Calculated properties

Task: estimate the LDA result for CoSi2 [I4/mcm].
Answer: average DOS within approximately ±0.4 eV of the Fermi level 0.358 states/eV per atom

Q: What does WC give for NiSnSb2 [P3m1]?
A: The average DOS within approximately ±0.4 eV of the Fermi level is 0.604 states/eV per atom.

Task: estimate the OFR2 result for A15 V3Ga [Pm-3n].
Answer: average DOS within approximately ±0.4 eV of the Fermi level 1.353 states/eV per atom, spin polarization around the Fermi energy -8.02 % and largest atomic spin magnetic moment 0.301 μ_B

Q: What does PBEsol give for FeCoRuGe [R-3m] (2 + 2 superlattice)?
A: The average DOS within approximately ±0.4 eV of the Fermi level is 0.880 states/eV per atom, the spin polarization around the Fermi energy is -35.99 %, the polycrystalline shear modulus in the Voigt-Reuss-Hill approximation is 59.68 GPa, the E_Hill is 164.5 GPa, the largest atomic spin magnetic moment is 2.920 μ_B and the Poisson's ratio (Hill) is 0.378.

Task: estimate the HSE06 result for Ti2CdAu [P4mm] (SL with (m, n) = (1, 1)) (remark: doubtful: the average over energy may be far from the value at the Fermi level itself, and can even change the other way).
Answer: average DOS within approximately ±0.4 eV of the Fermi level 0.407 states/eV per atom

Task: estimate the AM05 result for UBiTe [P4/nmm].
Answer: average DOS within approximately ±0.4 eV of the Fermi level 2.350 states/eV per atom, spin polarization around the Fermi energy 87.36 % and largest atomic spin magnetic moment 2.504 μ_B

Task: estimate the optPBE-vdW result for Mo2BC2 [Imm2].
Answer: average DOS within approximately ±0.4 eV of the Fermi level 0.527 states/eV per atom

Q: What does HSE06 give for CoNiSi2 [Pmm2] (1 + 1 superlattice)?
A: The average DOS within approximately ±0.4 eV of the Fermi level is 0.159 states/eV per atom, the spin polarization around the Fermi energy is -25.83 % and the largest atomic spin magnetic moment is 0.773 μ_B.

Q: What does SG4 give for NbMo4 [I4/m]?
A: The average DOS within approximately ±0.4 eV of the Fermi level is 0.535 states/eV per atom.

Q: What does HSE06 give for BaAg2Sb2 [I4/mmm]?
A: The average DOS within approximately ±0.4 eV of the Fermi level is 0.273 states/eV per atom.

Q: What does PBEsol give for NaTiS2 [P-3m1]?
A: The average DOS within approximately ±0.4 eV of the Fermi level is 0.515 states/eV per atom.

Task: estimate the WC result for RhAl2 [Fm-3m].
Answer: average DOS within approximately ±0.4 eV of the Fermi level 0.454 states/eV per atom

Task: estimate the PBEsol+D3 result for AgAuF4 [Pmmn] (SL with (m, n) = (2, 2)).
Answer: average DOS within approximately ±0.4 eV of the Fermi level 0.493 states/eV per atom

Task: estimate the MN12-SX result for PdPtSi [P4/nmm].
Answer: average DOS within approximately ±0.4 eV of the Fermi level 0.168 states/eV per atom

Q: What does PBEsol give for TaMoIr4Co2 [Pm] (SL with (m, n) = (1, 1))?
A: The average DOS within approximately ±0.4 eV of the Fermi level is 0.683 states/eV per atom.

Q: What does r2SCAN give for Hf4Fe3Ir [P4/mmm]?
A: The average DOS within approximately ±0.4 eV of the Fermi level is 0.571 states/eV per atom, the spin polarization around the Fermi energy is 21.01 %, the largest atomic spin magnetic moment is 1.134 μ_B and the orbital magnetic moment μ_L of the most magnetic species is 0.019 μ_B.

Task: estimate the HISS result for HfLi2AgAuHg [Pm] (SL with (m, n) = (1, 1)).
Answer: average DOS within approximately ±0.4 eV of the Fermi level 0.298 states/eV per atom

Task: estimate the rMS-RPBEl result for ScCuSi [P6_3/mmc].
Answer: average DOS within approximately ±0.4 eV of the Fermi level 0.454 states/eV per atom

Task: estimate the PBEsol result for Os4Ga [I4/m].
Answer: average DOS within approximately ±0.4 eV of the Fermi level 0.953 states/eV per atom

Q: What does OFR2 give for Cd2ScN [R-3m]?
A: The average DOS within approximately ±0.4 eV of the Fermi level is 0.620 states/eV per atom.

Q: What does rev-vdW-DF2 give for ordered Zr0.5Ti0.5Te2 [P2/m]?
A: The average DOS within approximately ±0.4 eV of the Fermi level is 0.468 states/eV per atom.

Q: What does r2SCAN give for Fe2CoGa4 [I4/mmm] (remark: doubtful: the average over energy may be far from the value at the Fermi level itself, and can even change the other way)?
A: The average DOS within approximately ±0.4 eV of the Fermi level is 0.543 states/eV per atom.

Q: What does PBEsol give for Fe2SiSe [Cmcm]?
A: The average DOS within approximately ±0.4 eV of the Fermi level is 0.894 states/eV per atom, the spin polarization around the Fermi energy is -28.97 % and the largest atomic spin magnetic moment is 1.204 μ_B.

Q: What does r2SCAN give for TiNbCo4 [F-43m] (SL with (m, n) = (1, 1))?
A: The average DOS within approximately ±0.4 eV of the Fermi level is 1.202 states/eV per atom, the spin polarization around the Fermi energy is 4.86 % and the largest atomic spin magnetic moment is 1.446 μ_B.